Simulation summary

Sc2Pd5Al [Pbam]
functional: MS1
density of electronic states g(E) within roughly 0.4 eV on either side of the Fermi level: 0.493 states/eV per atom

NiZn2Al6 [P31m, trigonal]
functional: LDA
density of electronic states g(E) within roughly 0.4 eV on either side of the Fermi level: 0.311 states/eV per atom

TiTaCr4 [F-43m, cubic], Zr substitutional on Ti, 1 in 4
functional: BEEF-vdW
density of electronic states g(E) within roughly 0.4 eV on either side of the Fermi level: 0.826 states/eV per atom

Y3Pd4Ga4 [C2/m, monoclinic]
functional: BEEF-vdW
density of electronic states g(E) within roughly 0.4 eV on either side of the Fermi level: 0.563 states/eV per atom

MgPd4Zn3 [P4/mmm], Pb substituting for Mg, 25% Pb
functional: PBEsol
density of electronic states g(E) within roughly 0.4 eV on either side of the Fermi level: 0.251 states/eV per atom

ZrTa7C4 [P3m1]
functional: HSEsol
density of electronic states g(E) within roughly 0.4 eV on either side of the Fermi level: 0.238 states/eV per atom

TiMoAlN [P-3m1, trigonal]
functional: HSE06
density of electronic states g(E) within roughly 0.4 eV on either side of the Fermi level: 0.452 states/eV per atom

Ca2Ru3CoB4 [P-4m2, tetragonal], Cu substitutional on Ru (site 3 of 3), 1 in 12
functional: OFR2
density of electronic states g(E) within roughly 0.4 eV on either side of the Fermi level: 0.428 states/eV per atom

La2Ta4Si3GeC2 [I4mm]
functional: PBEsol
density of electronic states g(E) within roughly 0.4 eV on either side of the Fermi level: 0.529 states/eV per atom
E_mix (ref. LaTa2Si2C and LaTa2Ge2C, both P4/mmm): -0.648 meV/atom

Ti2MnFeRh2Al2 [P-4m2]
functional: r²SCAN
density of electronic states g(E) within roughly 0.4 eV on either side of the Fermi level: 0.442 states/eV per atom
spin polarisation in the vicinity of the Fermi level: -78.11 %
largest single-site spin moment (m_max): 1.541 Bohr magnetons

Sr2PdNi3Ge4 [C222, orthorhombic], Al substitutional on Ge (site 1 of 3), 1 in 12
functional: HSE06
density of electronic states g(E) within roughly 0.4 eV on either side of the Fermi level: 0.429 states/eV per atom

Nb7Rh [R-3m, rhombohedral], neutral interstitial H atom, 32-atom cell
functional: r²SCAN
density of electronic states g(E) within roughly 0.4 eV on either side of the Fermi level: 0.799 states/eV per atom

SrHg2In2 [I4/mmm, tetragonal], Sn substitutional on In, 1 in 10
functional: PBEsol
density of electronic states g(E) within roughly 0.4 eV on either side of the Fermi level: 0.383 states/eV per atom

Ti8Al [I4/mmm], Ta substituting for Ti (next to 2 Al and 10 Ti), 1 in 24
functional: r²SCAN
density of electronic states g(E) within roughly 0.4 eV on either side of the Fermi level: 1.210 states/eV per atom

YMnNi4 [F-43m, cubic], Ca substitutional on Y, 1 in 4
functional: r²SCAN
density of electronic states g(E) within roughly 0.4 eV on either side of the Fermi level: 0.728 states/eV per atom
spin polarisation in the vicinity of the Fermi level: -53.93 %
net spin magnetic moment per cell: 23.42 Bohr magnetons
largest single-site spin moment (m_max): 4.233 Bohr magnetons

Mg3AlB8 [P6/mmm], neutral Mg-on-Al antisite, 48-atom cell
functional: LDA
density of electronic states g(E) within roughly 0.4 eV on either side of the Fermi level: 0.204 states/eV per atom

CoFeNiO4 [Imma, orthorhombic], Pd substitutional on Ni, 1 in 4
functional: PBEsol
remark: doubtful
density of electronic states g(E) within roughly 0.4 eV on either side of the Fermi level: 0.461 states/eV per atom
spin polarisation in the vicinity of the Fermi level: -43.40 %
net spin magnetic moment per cell: 15.54 Bohr magnetons
largest single-site spin moment (m_max): 3.259 Bohr magnetons

Y9AgPd5Cu3 [Cm, monoclinic], far pair
functional: PBEsol
density of electronic states g(E) within roughly 0.4 eV on either side of the Fermi level: 0.698 states/eV per atom

CrGaAl2 [I4/mmm, tetragonal], Sb substitutional on Cr, 1 in 8
functional: PBEsol
density of electronic states g(E) within roughly 0.4 eV on either side of the Fermi level: 0.413 states/eV per atom
spin polarisation in the vicinity of the Fermi level: 3.06 %
net spin magnetic moment per cell: 2.003 Bohr magnetons
largest single-site spin moment (m_max): 2.140 Bohr magnetons

AgIn3 [Pm-3m, cubic], Mg substitutional on In (10-fold site), 1 in 18
functional: r²SCAN
remark: doubtful
density of electronic states g(E) within roughly 0.4 eV on either side of the Fermi level: 0.400 states/eV per atom

ZrIrAs [P31m, trigonal]
functional: PBEsol
remark: doubtful: the average over energy may be far from the value at the Fermi level itself, and can even change the other way
density of electronic states g(E) within roughly 0.4 eV on either side of the Fermi level: 0.608 states/eV per atom

Y3Rh3In2 [P63/mcm, hexagonal], neutral Y vacancy, 32-atom cell
functional: optB88-vdW
density of electronic states g(E) within roughly 0.4 eV on either side of the Fermi level: 0.657 states/eV per atom

Zr4C3Si [P63/mmc], neutral C interstitial, 64-atom cell
functional: HISS
density of electronic states g(E) within roughly 0.4 eV on either side of the Fermi level: 0.180 states/eV per atom

ScCoPdAl [F-43m], neutral Co-on-Al antisite, 32-atom cell
functional: r²SCAN
density of electronic states g(E) within roughly 0.4 eV on either side of the Fermi level: 0.370 states/eV per atom
spin polarisation in the vicinity of the Fermi level: 28.38 %
net spin magnetic moment per cell: 9.999 Bohr magnetons
largest single-site spin moment (m_max): 2.086 Bohr magnetons

VWMoPd [I4mm, tetragonal]
functional: HSE06
remark: doubtful: the average over energy may be far from the value at the Fermi level itself, and can even change the other way
density of electronic states g(E) within roughly 0.4 eV on either side of the Fermi level: 0.505 states/eV per atom

Hf2TiSe2Te4, Bi substituting for Te (next to 3 Hf) in a sheet, 1 in 12
functional: v2-sregTM
density of electronic states g(E) within roughly 0.4 eV on either side of the Fermi level: 0.328 states/eV per atom

AgCu5 [P4/mmm, tetragonal], neutral Cu-on-Ag antisite defect, 54-atom cell
functional: N12
density of electronic states g(E) within roughly 0.4 eV on either side of the Fermi level: 0.277 states/eV per atom

Ti2Mo4Si5 [C2/c, monoclinic]
functional: r2SCAN+SOC
density of electronic states g(E) within roughly 0.4 eV on either side of the Fermi level: 0.581 states/eV per atom

Ti3Pt2PdZn2Al [Amm2, orthorhombic], Mn substitutional on Ti (site 1 of 2), 11.1% Mn
functional: HSE06
remark: doubtful: the cells may be in different spin or electronic states, so their differences needn't come from the stated change
density of electronic states g(E) within roughly 0.4 eV on either side of the Fermi level: 0.341 states/eV per atom

Ba2Mg3Ag [R-3m, rhombohedral]
functional: TASK
density of electronic states g(E) within roughly 0.4 eV on either side of the Fermi level: 0.735 states/eV per atom

HfTa2Si2 [P4/mbm, tetragonal]
functional: mBEEF
density of electronic states g(E) within roughly 0.4 eV on either side of the Fermi level: 0.271 states/eV per atom

Mg2La3Ga9 [C2/m, monoclinic], neutral Mg interstitial, 28-atom cell
functional: r²SCAN
density of electronic states g(E) within roughly 0.4 eV on either side of the Fermi level: 0.302 states/eV per atom